Simulation summary

Ag2TeI6 (R-3) | HSE06+D3(BJ) | calculated smallest direct gap: 2.161 eV | shear modulus (Hill average): 9.68 GPa | Young's modulus (Hill average): 25.24 GPa | elastic constant C11: 39.70 GPa | elastic constant C12: 16.91 GPa | elastic constant C13: 13.62 GPa
Li4ZrS4 (I-42m) | optB88-vdW | calculated smallest direct gap: 3.201 eV